DFT results

A Si atom occupying a Hf lattice site neighboring a La atom occupying a Hf lattice site in ordered Hf$_{0.5}$Zr$_{0.5}$O$_2$ [Pc] (polar orthorhombic phase, Hf and Zr in alternate (001) planes, charge 0, spin 1/2, about C1 symmetry, nucleus: Zr with 7 O at 2.06 to 2.33 Å, 2.17 Å from the atom with the most spin) was studied in PBEsol on HSE06 geometries (remark: a lower, rearranged state exists; the isotropic part lacks core polarization), where its Zr-91 spin-dipolar hyperfine constant A$_{dip}$ (A∥ = A$_{iso}$ + 2A_dip) equals -2.95 MHz.
Within DD-PBE0 on HSE06 geometries, a native O interstitial neighboring a Si atom occupying a Zr lattice site in monoclinic zirconia [P2$_1$/c] (charge +1, spin 1/2, about C1 symmetry, nucleus: Zr with 8 O at 2.04 to 2.71 Å, 2.71 Å from the atom with the most spin) (remark: the isotropic part lacks core polarization) is found to have a Zr-91 spin-dipolar hyperfine constant A$_{dip}$ (A∥ = A$_{iso}$ + 2A_dip) of 0.28 MHz.